{"compound": "SiO2(101) (α-cristobalite, 4.9 single silanols/nm²)", "system": "reaction In-O-H* + ZnEt2 → In-O-ZnEt* + C2H6 (next cycle's ligand exchange; following O-H* + InMe3 → O-InMe2* + CH4 and then O-InMe2* + H2O → O-InMe(OH)* + CH4 and then O-InMe(OH)* + H2O → O-In(OH)2* + CH4; the grafted In is bonded to one O and one OH of the surface), 1.63 nm² cell", "method": "r2SCAN+rVV10", "remark": "other bonds change too; the starting surface has a lower form", "highest occupied level of the slab (after the step, with any gaseous product gone, relative to vacuum) [eV]": -5.97, "lowest unoccupied level of the slab (after the step, with any gaseous product gone, relative to vacuum) [eV]": -2.86, "change in the cell's outward dipole (after the step, with any gaseous product gone, from the surface before the step) [e Å]": 0.03}